{"compound": "InGaNAs", "space_group": "P3m1, No. 156", "system": "neutral V_As, 36-site supercell", "method": "r²SCAN", "density of states within about 0.4 eV of the Fermi energy [states/eV per atom]": 0.090}
{"compound": "VMoN2", "space_group": "P-3m1", "system": "(10-10) surface, 4.8 Å film", "method": "r²SCAN", "density of states within about 0.2 eV of the Fermi energy [states/eV per atom]": 0.474}
{"compound": "Sr3As4", "space_group": "Fdd2", "system": "(010) surface, 8.9 Å film", "method": "SCAN", "ionisation energy [eV]": 3.40}
{"compound": "AlGa₅Te₃Se₃", "system": "freestanding sheet", "method": "PBEsol+D3(BJ)", "remark": "doubtful", "ionisation energy [eV]": 5.04}
{"compound": "Sb4Te5Se", "space_group": "Pm", "system": "P substituting for Te (site 5 of 5), 10% P", "method": "LDA", "calculated occupied-unoccupied gap [eV]": 0.000}
{"compound": "D019 YAl3", "space_group": "P63/mmc", "system": "neutral Al vacancy, 24-atom cell", "method": "LAK", "density of states within about 0.4 eV of the Fermi energy [states/eV per atom]": 0.368}
{"compound": "ordered In₀.₅Ga₀.₅As₀.₅Sb₀.₅", "space_group": "R3m, No. 160", "method": "GGA-PBE", "density of states within about 0.4 eV of the Fermi energy [states/eV per atom]": 0.099}
{"compound": "(112̄0)-oriented CsBiF₆ surface", "space_group": "R3̄, No. 148", "system": "4.0-Å-thick slab", "method": "GGA-PBEsol", "specific surface energy [J/m2]": 0.08}
{"compound": "FeTeS", "space_group": "Pmn21", "system": "(010) surface, 4.9 Å film", "method": "GGA-PBE", "remark": "doubtful", "specific surface energy [J/m2]": 0.81}
{"compound": "(001)-oriented AlPO₄ surface", "space_group": "P2₁, No. 4", "system": "9.0-Å-thick slab", "method": "GGA-PBE", "ionisation energy [eV]": 7.83}
{"compound": "(101)-oriented RhPt surface", "space_group": "P4/mmm, No. 123", "system": "15.8-Å-thick slab", "method": "r2SCAN+SOC", "E_vac − EF [eV]": 5.43}
{"compound": "LuIn2GaO6", "space_group": "R3", "system": "N substituting for O (site 1 of 2), 1 in 24", "method": "r²SCAN", "total spin moment per cell [Bohr magnetons]": 1, "largest on-site spin moment [Bohr magnetons]": 0.644}
{"compound": "Mo4Se5S3", "space_group": "Cm", "system": "sheet, 1 layer", "method": "r2SCAN+D3(BJ)", "conduction-band effective mass [m_0]": 0.49}
{"compound": "Cu₄TiP₂As₂", "space_group": "P4/mmm, No. 123", "system": "neutral As_Ti, 36-site supercell", "method": "r²SCAN", "density of states within about 0.4 eV of the Fermi energy [states/eV per atom]": 0.480}
{"compound": "hexagonal LiO", "space_group": "P63/mmc", "observed": "formation enthalpy -633 kJ/mol for Li2O2 (298 K)", "method": "MACE-MPA-0 (machine-learned potential)", "formation energy per atom [eV atom⁻¹]": -1.52}
{"compound": "CuAu-ordered GaAs₀.₅P₀.₅", "space_group": "P4̄m2, No. 115", "method": "GGA-PBE", "B0 [GPa]": 68}
{"compound": "(001)-oriented Te surface", "space_group": "Pm3̄m, No. 221", "system": "12.8-Å-thick slab", "method": "LDA", "remark": "doubtful: it includes the strain energy of another functional's geometry", "specific surface energy [J/m2]": 0.29}
{"compound": "ordered Cd₀.₇₅Zn₀.₂₅Cl₂", "space_group": "C2/m, No. 12", "method": "MACE-MPA-0+D3(BJ) (machine-learned potential)", "B0 [GPa]": 20}
{"compound": "Cr3Ga", "space_group": "Pm-3n", "system": "Ge substituting for Ga, 25% Ge", "method": "GGA-PBEsol", "cell parameter a [Å]": 4.533, "⟨dNN⟩ (dopant site, 12-fold coordination) [Å]": 2.532, "change in cell volume per atom [%]": -0.083}
{"compound": "ordered Al₀.₆₂₅In₀.₁₂₅Ga₀.₂₅P₀.₇₅As₀.₂₅", "space_group": "P1, No. 1", "system": "neutral V_P (site 3 of 6), relative to the pure elements, supercell of 32 atoms", "method": "GGA-PBEsol", "defect formation enthalpy ΔHf [eV]": 3.77}
{"compound": "TaMoN", "space_group": "P4/nmm", "system": "(100) surface, 4.6 Å film", "method": "GGA-PBEsol", "specific surface energy [J/m2]": 3.42}
{"compound": "InScZnO4", "space_group": "R3m", "system": "neutral Zn vacancy, 49-atom cell", "method": "HSE06+D3(BJ)", "calculated maximum gap around the Fermi energy [eV]": 2.688, "calculated occupied-unoccupied gap [eV]": 0.000, "total spin moment per cell [Bohr magnetons]": 2, "largest on-site spin moment [Bohr magnetons]": 0.386}
{"compound": "ordered Zr₀.₅Ti₀.₅H", "space_group": "Pm, No. 6", "method": "revPBE", "remark": "doubtful: it includes the strain energy of another functional's geometry", "formation energy per atom [eV atom⁻¹]": -0.30}
{"compound": "HfTaS₂Te₂", "space_group": "P2/m, No. 10", "method": "r2SCAN+D3(BJ)", "formation energy per atom [eV atom⁻¹]": -1.10}